Computed values

When the aqueous oxidation of the Si-H bond of Si(SiH3)(CH3)(OH)-H (a cluster model of silicon with carbon) by peracetic acid (3 further explicit waters, etchant at 1 mol/L, multistep oxidation) is calculated with r2SCAN-D4/SMD//B3LYP-D4 (remark: this method missed its lab check), the relative Gibbs energy of intermediate 1 (adduct, 25 °C, separated reactants = 0) is 74.1 kJ/mol, the Gibbs free energy change from the separated reactants to the second intermediate, an adduct, at 25 °C is 43.9 kJ/mol and the Gibbs energy of the third transition state relative to the separated reactants (H-O forms, Si-H breaks, O-O breaks and H transfer, 25 °C) is 64.0 kJ/mol.

We ran ωB97M-V/C-PCM//B3LYP-D4 on the In(OH)$_{2}$(H$_{2}$O)-SbH$_{2}$ + Br$_{2}$ reaction in water (In–Sb bond oxidation, cluster model of InSb) (3 further explicit waters, etchant at 1 mol/L, multistep oxidation) (remark: this method missed its lab check; includes the metal's uptake of water; the metal may hold too few waters) and found that its relative free energy of intermediate 1 from the separated reactants, post oxidant splitting, bond intact and no new group except water on the metal, 25 °C is -165.1 kJ/mol, its ΔG of INT2 relative to the separated reactants (bond intact, oxidant cleaved, no new non-water ligand on the metal, 25 °C) is -200.9 kJ/mol, its free energy at 25 °C of the third activated complex (cleavage of the In-Sb bond) with the separated reactants taken as zero is -153.1 kJ/mol and its relative free energy of the product complex (PC) at 25 °C, with the sum of the isolated reactants set to zero is -297.6 kJ/mol.

When Ge–Cl bond cleavage in Ge(OH)$_{3}$-Cl by H$_{3}$PO$_{4}$ in aqueous solution (3 further explicit waters, etchant at 1 mol/L, associative path) is calculated with PBE0-D3(BJ)/SMD//B3LYP-D4 (remark: this method missed its lab check), the relative Gibbs energy of intermediate 1 (adduct, 25 °C, separated reactants = 0) is -1.6 kJ/mol.

When aqueous oxalic acid attack breaking the Hf-O bond of Hf(OH)$_{3}$-OHf(OH)$_{3}$ (HfO$_{2}$ cluster model) (3 further explicit waters, etchant at 1 mol/L, a path on which the metal first binds the new group) is calculated with ωB97M-V/SMD//B3LYP-D4 (remark: this method missed its lab check; includes the metal's uptake of water; the metal may hold too few waters; forms with a further bridge, which can be much lower, were left out), the Gibbs free energy of the first intermediate (bond intact, new non-water ligand on the metal) relative to the separated reactants at 25 °C is -156.9 kJ/mol, the Gibbs energy of the Hf–O bond-forming transition state (TS2) at 25 °C measured from the reactants at infinite separation is -132.7 kJ/mol, the relative Gibbs energy ΔG of INT2 (bond uncleaved, incoming non-water group bound to the metal, 25 °C, separated reactants as zero) is -184.8 kJ/mol, the free energy at 25 °C of the third activated complex (cleavage of the Hf-O bond) with the separated reactants taken as zero is -133.0 kJ/mol and the relative free energy of the product complex (PC) at 25 °C, with the sum of the isolated reactants set to zero is -168.7 kJ/mol.

When the aqueous cleavage of the Si-N bond of Si(NHSiH3)(OH)2-NHSiH3 (a cluster model of silicon nitride) by HF2⁻ (3 further explicit waters, etchant at 1 mol/L, associative path) is calculated with ωB97M-V/SMD//B3LYP-D4 (remark: this method missed its lab check), the relative Gibbs energy of intermediate 1 (adduct, 25 °C, separated reactants = 0) is 24.2 kJ/mol, the free energy at 25 °C of the second activated complex (2 hydrogen transfers) relative to the sum of the individual reactant free energies is 54.0 kJ/mol, the Gibbs free energy change from the separated reactants to the second intermediate, an adduct, at 25 °C is 1.7 kJ/mol and the Gibbs free energy of the third intermediate (adduct) relative to the separated reactants at 25 °C is 1.9 kJ/mol.

When the cleavage of the Si–N bond of the silicon nitride cluster model Si(OH)₃-NHSi(OH)₃ by H₃PO₄ in aqueous solution (associative attack at 1 molar etchant, with 3 more water molecules included explicitly) is calculated with ωB97M-V/C-PCM//B3LYP-D4 (remark: this method missed its lab check), the relative Gibbs energy of intermediate 1 (adduct, 25 °C, separated reactants = 0) is 12.5 kJ/mol, the Gibbs free energy change from the separated reactants to the second intermediate, an adduct, at 25 °C is 20.1 kJ/mol and the TS3 free energy vs. free reactants (H transfer with Si-N bond rupture, 25 °C) is 32.5 kJ/mol.

When the wet-etch step in which aqueous H$_{2}$F$_{3}$⁻ breaks the Si-O bond of the SiO$_{2}$ cluster model Si(OH)F$_{2}$-OSiH$_{3}$ (3 further explicit waters, etchant at 1 mol/L, associative path) is calculated with r2SCAN-D4/SMD//B3LYP-D4 (remark: this method missed its lab check), the relative Gibbs energy of intermediate 1 (adduct, 25 °C, separated reactants = 0) is -9.4 kJ/mol.

We ran PBE0-D3(BJ)/SMD//B3LYP-D4 on the Si-N cleavage reaction in the SiN_x wet etch by aqueous H$_{3}$PO$_{4}$ (model cluster SiF$_{3}$-NH$_{2}$) (3 further explicit waters, etchant at 1 mol/L, associative path) (remark: this method missed its lab check) and found that its relative Gibbs energy of intermediate 1 (adduct, 25 °C, separated reactants = 0) is 11.9 kJ/mol.

We ran PBE0-D3(BJ)/SMD//B3LYP-D4 on the aqueous cleavage of the P-O bond of PO(OH)2-OPO(OH)2 (a cluster model of phosphosilicate glass) by HF2⁻ (3 further explicit waters, etchant at 1 mol/L, associative path) (remark: this method missed its lab check) and found that its relative Gibbs energy of intermediate 1 (adduct, 25 °C, separated reactants = 0) is 6.4 kJ/mol.

When the wet-etch step in which aqueous NH$_{2}$O⁻ breaks the Si-O bond of the SiO$_{2}$ cluster model Si(OSiH$_{3}$)$_{2}$(OH)-OSiH$_{3}$ (3 further explicit waters, etchant at 1 mol/L, associative path) is calculated with PBE0-D3(BJ)/SMD//B3LYP-D4 (remark: this method missed its lab check), the relative Gibbs energy of intermediate 1 (adduct, 25 °C, separated reactants = 0) is -1.8 kJ/mol.

We ran LC-ωPBE-D3(BJ)/SMD//B3LYP-D4 on the aqueous oxidation of the Si-Si bond of Si(AsH2)(SiH3)(OH)-SiH3 (a cluster model of silicon with arsenic) by H2O2 (3 further explicit waters, etchant at 1 mol/L, multistep oxidation) (remark: this method missed its lab check) and found that its relative Gibbs energy of intermediate 1 (adduct, 25 °C, separated reactants = 0) is 88.9 kJ/mol, its Gibbs free energy change from the separated reactants to the second intermediate, an adduct, at 25 °C is 81.8 kJ/mol and its Gibbs energy of the third transition state relative to the separated reactants (Si-O forms, Si-Si breaks, O-O breaks and 3 H transfers, 25 °C) is 110.7 kJ/mol.